Computed values

compound; functional; distance to the nearest Ag atom (at its lowest site) [Å]; height above the clean surface's outermost atom (at its lowest site) [Å]; Bader charge (at its lowest site) [e]; magnitude of its Hirshfeld spin moment (at its lowest site) [μB]; energy in the hcp hollow less that in the fcc hollow [eV]
a single Ni adatom on Ag(111) under 1.5% of biaxial compression; r2SCAN+rVV10; 2.53; 1.88; 0.13; 1.10; 0.008